Computed values

crystal  symmetry  method  result
MnCuSrSe3  Cmcm, orthorhombic  r2SCAN  site moments (Cu) -0.10 μB; site moments (Mn) 4.14 μB
PdCo3Sb12  R-3, rhombohedral  r2SCAN  site moments (Co) 0.31 μB; site moments (Pd) 0.05 μB
Cs2AmAs2O8  I41/amd, tetragonal  r2SCAN  site moments (Am) 4.75 μB
Eu6TeO12  R-3  r2SCAN  site moments (Eu) 5.95 μB
C8H18MnN16O6  P-1, triclinic  r2SCAN+rVV10  site moments (Mn) 4.25 μB
FeCrV2  Fm-3m, cubic  r2SCAN  site moments (V) -1.47 μB; site moments (Cr) 1.80 μB; site moments (Fe) 2.32 μB
FePaOsO6  C2/c  r2SCAN+U  site moments (Fe) 3.41 μB; site moments (Pa) -0.06 μB; site moments (Os) -1.24 μB
PuInK2F8  I-4m2, tetragonal  r2SCAN  site moments (Pu) 4.45 μB
vacancy-ordered double perovskite NbCs2Cl6  -  r2SCAN+rVV10  site moments (Nb) 0.64 μB
MgSc2  P-3m1, trigonal  r2SCAN  site moments (Sc) 0.43 μB
K3CeNp2O9  Cm  r2SCAN  site moments (Ce) 0.04 μB
MnTl2LiCl6  P-3m1, trigonal  r2SCAN+U+rVV10  site moments (Mn) 3.93 μB; site moments (Cl) -0.03 μB
PdPt5Cu4  P4/mmm  r2SCAN  site moments (Pd) 0.11 μB
Mn15CrO32  C2/m  r2SCAN+U  site moments (Cr) 1.81 μB
PtNi2Mn  P4/mmm, tetragonal  r2SCAN  site moments (Mn) 3.73 μB; site moments (Ni) 0.79 μB; site moments (Pt) 0.29 μB
ScFe3B2  P6/mmm  r2SCAN  site moments (Sc) -0.40 μB; site moments (Fe) 1.89 μB; site moments (B) -0.14 μB